Formula  Space group  Case  Method  Remark  Result
amorphous In-Ga oxide (In:Ga = 2:1)  -  O atom (bonded to 2 In and 2 Ga; 3.44 Å from the defect) at an O vacancy holding one H (charge -1; as H on metal; the missing O was bonded to 2 In and 1 Ga; nearest metals In at 1.4 Å, In at 1.9 Å, Ga at 2.2 Å, In at 3.4 Å and In at 3.4 Å)  r²SCAN  such values missed their lab check; a learned potential made the glass; metals trap two of the electrons, and in HSE06 such forms are almost never as stable as charge +1  quadrupole coupling C_Q of ¹⁷O 1.59 MHz; field-gradient asymmetry η 0.78
SiC  #216  Li interstitial at the (111) intrinsic stacking fault, q = +1, with respect to the lowest-energy bulk site on the polar fault's low-energy side  r2SCAN (VASP)  not checked against measurements; uncertain by about 0.01 eV from the potential step across the fault  site energy (1.1 Å from the fault's middle towards the anion face, beside 3 C) 0.362 eV; site energy (1.4 Å from the fault's middle towards the cation face, beside 3 C) 0.241 eV; site energy (3.5 Å from the fault's middle towards the cation face, beside 4 Si and 6 C) 1.408 eV; site energy (3.5 Å from the fault's middle towards the anion face, beside 4 C) 0.234 eV; site energy (4.1 Å from the fault's middle towards the cation face, beside 4 C) 0.002 eV; site energy (4.1 Å from the fault's middle towards the anion face, beside 4 Si and 6 C) 1.645 eV